crystal	space group	case	method	energy difference ΔE with respect to the unstrained lattice [meV/atom]	avg. in-plane stress (+ = tension) [GPa]
ordered PbHf$_{0.5}$Ti$_{0.5}$O$_{3}$	#225	+2.25% biaxial strain in the (001) plane	r²SCAN	14.14	7.641